{"formula": "interstitial H near the amorphous SiO2/β-Ga2O3(-201) interface", "case": "1.6 Å from interface 2 in a-SiO2, bonded to 1 O for q = +1 and to 1 Ga for q = -1", "xc": "HSE06", "remark": "one site in one model; a metastable level; the H stays a proton, with its electrons on the stack's own atoms; this method missed its lab check", "Fermi-level position of the 0/-1 charge-state crossover above the β-Ga2O3 VBM [eV]": 1.93, "transition level below conduction band of β-Ga2O3 (0/-1) [eV]": 2.26, "E(0/-1) − EV, with EV of amorphous SiO2 [eV]": 2.34, "Ec − E(0/-1), amorphous SiO2 [eV]": 5.13}
{"formula": "oxygen vacancy with incorporated nitrogen near the interface between amorphous SiO2 and the amorphous InGaZnO4 beneath it", "case": "d_int = 0.3 Å (in a-SiO2, from interface #1)", "xc": "TASK", "remark": "one site in one model; shallow levels aren't counted; the passivant doesn't stay bonded at the defect; includes a wider rearrangement of the stack; a more oxidized form may be more stable; its depth differs with its charge", "energetically favored charge state with the Fermi level at the top of the valence band of amorphous InGaZnO4 [e]": 5}
{"formula": "cubic Sc2O3", "sg": "Ia-3", "case": "interstitial Co", "xc": "HSE06", "remark": "a lower state may be missing; a further charge may be stable; this method missed its lab check", "maximum stable charge state, q_max [e]": 3}
{"formula": "β-PbF2 (111) surface", "case": "ligand transfer F* + SiCl2(CH3)2 → Cl* + SiFCl(CH3)2, which hands Cl to a top Pb atom (originally bonded to 7 F), surface unit cell of 1.35 nm²", "xc": "HSE06-D3(BJ)//r2SCAN+rVV10", "remark": "r2SCAN+rVV10 missed its lab check on barriers; a barrierless path may exist; a lower path may exist; a more strongly bound state lies off this path", "highest overall barrier between any state and a later state, with the desorption step counted [eV]": 0.26}
{"formula": "cyclo[CH2CH2CH2CH2CH] adsorbed on Al/Ru-terminated RuAl(110)", "xc": "optB88-vdW//rev-vdW-DF2", "remark": "the same calculation in rev-vdW-DF2 missed its lab check", "formation energy (reference species: CH4(g), H2(g)) [eV]": 3.32}
{"formula": "α-quartz SiO2", "case": "O–S defect pair (O_i–S_O), charge -1, spin 1/2, about C1 symmetry, nucleus: O with 2 Si at 1.59 to 1.77 Å, part of the defect, 2.4 Å from the atom with the most spin", "xc": "r2SCAN on HSE06 geometries", "remark": "this charge is never the stable one; the sign means little, as η is near 1", "¹⁷O quadrupole coupling constant [MHz]": 4.14}
{"formula": "alpha-quartz GeO2", "sg": "P3121", "case": "Al on Ge's site, charge 0, spin 1/2, about C1 symmetry", "xc": "DD-PBE0 on HSE06 geometries", "remark": "HSE06, which gave the structure, may spread the hole too far", "total net spin on aluminum atoms [electrons]": -0.01, "total net spin on germanium atoms [electrons]": -0.01, "total net spin on oxygen atoms [electrons]": 1.02}
{"formula": "amorphous indium gallium oxide with an atomic In:Ga ratio of 2:1", "case": "O atom (bonded to 4 In; 2.69 Å from the defect) at interstitial H (charge -1; as a hydroxyl; nearest metals In at 2.5 Å, In at 2.7 Å, In at 2.7 Å, In at 2.7 Å and In at 2.8 Å)", "xc": "HSE06 on r2SCAN geometries", "remark": "such values missed their lab check; a learned potential made the glass; metals trap two of the electrons, and in HSE06 such forms are almost never as stable as charge +1; includes a lasting rearrangement of the glass", "C_Q (e²qQ/h) of ¹⁷O [MHz]": 4.11}
{"formula": "wurtzite AlN", "case": "Si–C defect pair (Si_Al–C_N), charge +1, spin 1/2, about Cs symmetry, nucleus: Si with 3 N at 1.78 Å and 1 C at 1.82 Å, part of the defect, 1.82 Å from the atom with the most spin", "xc": "PBEsol on HSE06 geometries", "spin density integrated over the atom's Voronoi cell [electrons]": 0.006}
{"formula": "H substituting for one Co atom at a depth of 4.3 Å in Co/Si-terminated CoSi(100)", "case": "H at the vacancy edge, cost of creating the vacancy included", "xc": "rev-vdW-DF2", "remark": "this method missed its lab check on pure metals; the clean slab may be magnetic", "substitution energy E_sub, H on Co site, μ_H = ½ μ(H2, gas), μ_Co = μ(ferromagnetic bulk Co) [eV]": 1.82}
{"formula": "clean NiAl(110)", "case": "ordered monolayer of the carboxylic acid C7HF5O2 (R-COOH → RCOO* + ½ H2, R = pentafluorophenyl), surface density 3.46 molecules per nm², 2 in each cell", "xc": "rev-vdW-DF2", "remark": "this kind of calculation missed its lab check; such tilts were far too large", "average angle between the molecular tails and the surface normal [degrees]": 11}
{"formula": "cubic ZnSe", "case": "substitutional Cr on the Zn site (Cr_Zn), N↑ − N↓ equivalent to 3 μB at q = +1 and 4 μB at q = 0", "xc": "DD-r2SCAN", "configuration coordinate displacement ΔQ for the +1/0 transition [amu^½ Å]": 3.28, "max. atomic displacement, +1/0 [Å]": 0.17}